The Li–Zn complex (Li_Zn–Zn_Ga) in IGZO (InGaZnO4) (P2/m, no. 10) (Ga and Zn ordered in rows, charge -1, spin 1/2, about C1 symmetry, nucleus: Zn with 4 O at 1.97 to 1.99 Å, 1.97 Å from the atom with the most spin) was studied in HSE06 (remark: the isotropic part lacks core polarization), where its isotropic hyperfine coupling constant of ⁶⁷Zn equals -19.0 MHz and its axial hyperfine parameter b(⁶⁷Zn) (where A∥ = a + 2b) equals -1.07 MHz.
The Ag–vacancy complex (Ag_Zn–Vac_O) in zinc(II) oxide (ZnO) (charge +2, spin 1/2, about Cs symmetry, nucleus: Zn with 4 O at 1.96 to 1.98 Å, 3.52 Å from the atom with the most spin) was studied in DD-PBE0 on HSE06 geometries (remark: the isotropic part lacks core polarization), where its isotropic hyperfine coupling constant of ⁶⁷Zn equals -5.67 MHz and its axial hyperfine parameter b(⁶⁷Zn) (where A∥ = a + 2b) equals 1.00 MHz.